Calculated properties

Na2AgTlF6 (#146), point defect Tl_Ag^{0}, 40-atom cell, from the pure elements by HSE06 → formation energy E_f -1.16 eV
ScHfCoZn (#99) by PBEsol → average DOS within approximately ±0.4 eV of the Fermi level 0.763 states/eV per atom, spin polarisation near the Fermi level -3.71 %
MgGeP2 (I-42d), Pd substituting for Mg, 1 in 8 by HSE06 (remark: doubtful: it includes the strain energy of another functional's geometry) → energy of substitution 1.30 eV
ZrP2O6F2, point defect V_F^{0} in a sheet, 33-atom cell by WC → net spin magnetic moment per cell 1 Bohr magnetons, largest local magnetic moment (spin contribution) 0.268 Bohr magnetons
V7Pt (Im-3m), Cu substituting for Pt, 1 in 4 by LDA (remark: doubtful: it includes the strain energy of another functional's geometry) → energy of substitution 2.26 eV
Mn3Ga(10-10) surface (#194), 4.4 Å film by PBEsol (remark: not the ground state; doubtful) → mean distance to the closest neighbouring atom 2.366 angstrom, distance between the top and bottom atomic planes of the slab 3.230 angstrom, shortest interatomic distance 2.323 angstrom
EuHgGeSe4 (#40), point defect Al_Ge, 1 in 4 by PET-OMat-S (machine-learned potential) → energy of substitution -1.48 eV
ordered Al0.625Ga0.375Sb0.5As0.5 (#8) by LDA (remark: doubtful: it includes the strain energy of another functional's geometry) → formation enthalpy -0.08 eV atom⁻¹
MnPdP(100) surface (#129), 5.4 Å film by PBEsol+DMFT → largest long-lived d-shell local moment in the paramagnetic state 3.659 Bohr magnetons, maximum instantaneous local moment of a d shell 3.783 Bohr magnetons
Sr4Pt2Pd (#166) by r²SCAN → c33 64.86 GPa, c44 25.99 GPa, ν_H 0.303, polycrystalline longitudinal sound velocity 3.191 km s⁻¹, aggregate shear-wave velocity V_S 1.696 km s⁻¹, Θ_D (elastic) 185.1 K
Pt2CuAl (#47), point defect V_Cu^{0}, 32-atom cell, from the pure elements by PET-OMAD-S (machine-learned potential) → formation energy E_f 0.97 eV
PdAu2Sn2 (C2/c), neutral Pd interstitial, 30-atom cell by r²SCAN → average DOS within approximately ±0.4 eV of the Fermi level 0.340 states/eV per atom